Computed values

Pca2_1 HfO<sub>2</sub> (111) slab in vacuum (5 cation layers), polarization along c, NH<sub>3</sub> adsorbed on both sides, 3 per side per 45 Å² surface cell | r2SCAN+rVV10 (remark: not checked against measurements) | total energy of the corresponding bulk phase relative to the bulk m-phase (P21/c): 44.8 meV per cation
freestanding (100)-oriented tetragonal Hf<sub>0.5</sub>Zr<sub>0.5</sub>O<sub>2</sub> (P42/nmc) thin film with a thickness of 3 cation layers, indexing cell: 3.6 × 3.6 × 5.2 Å, cation order: alternating Hf/Zr planes, adsorbates: none | PBEsol on r2SCAN+rVV10 geometries (remark: not checked against measurements) | total energy of the corresponding bulk phase relative to the bulk m-phase (P21/c): 106.7 meV per cation
freestanding (112)-oriented tetragonal ZrO<sub>2</sub> (P42/nmc) thin film with a thickness of 8 cation layers, bare surfaces, 2 × 1 lateral supercell, indices for lattice parameters 3.6, 3.6 and 5.2 Å | LDA on r2SCAN+rVV10 geometries (remark: not checked against measurements) | total energy of the corresponding bulk phase relative to the bulk m-phase (P21/c): 54.7 meV per cation